[r2SCAN with HSE06's shift] glassy Sb52Te33S15 (remark: a learned potential made the glass; this method failed a lab check: Tauc gap, between like materials): theoretical Tauc gap = 0.569 eV